DFT results

At the PBEsol on r2SCAN geometries level, interstitial H (0.9 Å outside the electrode's outer plane; nearest its centre are H at 0.0 Å, Ti at 1.9 Å and Ti at 2.0 Å) in a stack of m-HfO2(001) with TiN(111) top and bottom electrodes (remark: atoms' shifts narrowly missed their lab check; one small model of the interface) shows a defect-induced initial-state Ti 2p CLS of a single atom at 1.9 Å from the centre of the defect of 0.05 eV, a defect-induced initial-state Ti 2p CLS of a single atom at 2.0 Å from the centre of the defect of -0.01 eV, a defect-induced initial-state Ti 2p CLS of a single atom at 2.1 Å from the centre of the defect of 0.07 eV, an initial-state contribution to the defect-induced O 1s binding-energy shift ΔEB, averaged over 2 atoms at a distance of 2.4 Å from the defect center of -0.02 eV, a defect-induced initial-state Hf 4f CLS of a single atom at 2.5 Å from the centre of the defect of 0.14 eV and a defect-induced initial-state N 1s CLS of a single atom at 2.6 Å from the centre of the defect of 0.02 eV. At the PBEsol on r2SCAN geometries level, N on O's site (2.0 Å into the amorphous Ta2O5 from the electrode's outer plane; nearest its centre are N at 0.0 Å, Ti at 1.8 Å and Ta at 1.9 Å) in a stack of amorphous Ta2O5 between TiN(001) electrodes with 5.2 more O per nm² (remark: atoms' shifts narrowly missed their lab check; one small model of the interface) shows a defect-induced initial-state Ti 2p CLS of a single atom at 1.8 Å from the centre of the defect of -0.95 eV, a defect-induced initial-state Ta 4f CLS of a single atom at 1.9 Å from the centre of the defect of -0.53 eV, a defect-induced initial-state O 1s CLS of a single atom at 2.6 Å from the centre of the defect of -0.11 eV, a defect-induced initial-state N 1s CLS of a single atom at 2.8 Å from the centre of the defect of -0.09 eV, a defect-induced initial-state O 1s CLS of a single atom at 2.9 Å from the centre of the defect of -0.09 eV and a defect-induced initial-state N 1s CLS of a single atom at 2.9 Å from the centre of the defect of -0.11 eV.